Task: estimate the rev-vdW-DF2 result for the reaction HfCl4* → HfCl3* + Cl* on Si-terminated HfSi(210) (axes b < c < a).
Answer: Hf–Cl distance in the transition state, breaking bond 3.12 angstrom, transition-state imaginary-mode wavenumber with immobile slab atoms, sign dropped 58 cm-1, net Bader charge of the adsorbate at the transition state -0.89 e and zero-point energy correction to the forward activation energy -0.02 eV

Task: estimate the rev-vdW-DF2 result for the surface dissociation step HfCl2* + * → HfCl* + Cl* on Hf/N-terminated HfN(100).
Answer: Hf–Cl distance in the transition state, breaking bond 3.89 angstrom, transition-state imaginary-mode wavenumber with immobile slab atoms, sign dropped 43 cm-1, net Bader charge of the adsorbate at the transition state -0.71 e and zero-point energy correction to the forward activation energy -0.02 eV